Calculated properties

ZrPt5Au2 (Fmmm, orthorhombic) | r2SCAN meta-GGA | minimum platinum–gold bond distance d_min 2.82 angstrom | closest Pt–Pt contact distance 2.82 angstrom | minimum zirconium–platinum bond distance d_min 2.82 angstrom
platinum(II) sulfate (P4_2/m, tetragonal) | r2SCAN meta-GGA | minimum sulfur–oxygen bond distance d_min 1.49 angstrom | minimum platinum–oxygen bond distance d_min 2.02 angstrom
MnHCO3 (P2_1/c, monoclinic) | r2SCAN+U+rVV10 | minimum hydrogen–oxygen bond distance d_min 0.97 angstrom | minimum carbon–oxygen bond distance d_min 1.25 angstrom | minimum manganese–oxygen bond distance d_min 2.09 angstrom
Zr2V3Co (R-3m) | r2SCAN meta-GGA | minimum vanadium–cobalt bond distance d_min 2.55 angstrom | minimum zirconium–vanadium bond distance d_min 2.97 angstrom
Sc6Au2ON (Fm-3m, cubic) | r2SCAN meta-GGA | minimum scandium–nitrogen bond distance d_min 2.17 angstrom | minimum scandium–oxygen bond distance d_min 2.20 angstrom | minimum scandium–gold bond distance d_min 3.09 angstrom
RbNaInF5 (C2/c, monoclinic) | r2SCAN meta-GGA | minimum indium–fluorine bond distance d_min 2.07 angstrom | minimum sodium–fluorine bond distance d_min 2.17 angstrom | minimum rubidium–fluorine bond distance d_min 2.82 angstrom
La12GaSi5 (Immm) | r2SCAN meta-GGA | closest Si–Si contact distance 2.37 angstrom | minimum lanthanum–silicon bond distance d_min 3.07 angstrom | minimum lanthanum–gallium bond distance d_min 3.40 angstrom
CaCu(SeO3)2 (C2/c) | r2SCAN+U | minimum selenium–oxygen bond distance d_min 1.66 angstrom | minimum copper–oxygen bond distance d_min 1.94 angstrom | minimum calcium–oxygen bond distance d_min 2.43 angstrom
SrIn2PaCl8 (Pmmm, orthorhombic) | r2SCAN+rVV10 | minimum protactinium–chlorine bond distance d_min 2.74 angstrom | minimum strontium–chlorine bond distance d_min 2.99 angstrom | minimum indium–chlorine bond distance d_min 3.04 angstrom
La3Ga5 (Cmcm, orthorhombic) | r2SCAN meta-GGA | closest Ga–Ga contact distance 2.60 angstrom | minimum lanthanum–gallium bond distance d_min 3.17 angstrom
Sr4Pd4O11 (P1, triclinic) | r2SCAN meta-GGA | minimum palladium–oxygen bond distance d_min 2.00 angstrom | minimum strontium–oxygen bond distance d_min 2.42 angstrom
BeSc6Br10 (P-1) | r2SCAN+rVV10 | minimum beryllium–scandium bond distance d_min 2.44 angstrom | minimum scandium–bromine bond distance d_min 2.63 angstrom
Ag6ZnIn (P4/mmm) | r2SCAN meta-GGA | closest Ag–Ag contact distance 2.83 angstrom | minimum silver–zinc bond distance d_min 2.86 angstrom | minimum silver–indium bond distance d_min 2.92 angstrom
aluminum monosulfide (C2/m, monoclinic) | r2SCAN+rVV10 | minimum aluminum–sulfur bond distance d_min 2.32 angstrom
CeAu2ZnGe (I4mm, tetragonal) | r2SCAN meta-GGA | minimum zinc–germanium bond distance d_min 2.41 angstrom | minimum gold–zinc bond distance d_min 2.59 angstrom | minimum cerium–germanium bond distance d_min 3.37 angstrom
Rb2CaNiCl6 (R-3m, rhombohedral) | r2SCAN+U+rVV10 | minimum nickel–chlorine bond distance d_min 2.39 angstrom | minimum calcium–chlorine bond distance d_min 2.64 angstrom | minimum rubidium–chlorine bond distance d_min 3.48 angstrom